Calculated properties

With r2SCAN meta-GGA, we obtain for ScZrW₄ (F4̄3m, no. 216) (-1.5% (111) biaxial strain) a density of states within about 0.2 eV of the Fermi energy of 0.649 states/eV per atom, a strain energy Es of 9.379 meV atom⁻¹ and a mean in-plane normal stress in the tension-positive convention of -5.592 GPa.
With BLYP, we obtain for TiAuGa₂ (P4/mmm, no. 123) a density of states within about 0.2 eV of the Fermi energy of 0.529 states/eV per atom and a Fermi-surface average of vF of 4.375 10⁵ m/s.
With HSE06 hybrid DFT, we obtain for Ca2DyO3 (P-3m1) a density of states within about 0.2 eV of the Fermi energy of 0.403 states/eV per atom, an electron spin polarization in an energy window around EF of -75.05 % and a largest atomic spin magnetic moment of 4.228 μ_B.
With HSE06 hybrid DFT, we obtain for WRh3 (I4/mmm) (at 5 GPa) a density of states within about 0.2 eV of the Fermi energy of 0.783 states/eV per atom and a Fermi-surface average of vF of 3.776 10⁵ m/s.